Simulation summary

Calculations on NbAu [Pmma] (on the lattice of NbPt) with HSE06 hybrid DFT yield a lowest Γ-point phonon frequency excluding acoustic modes (imaginary reported as negative) of 77.24 cm-1.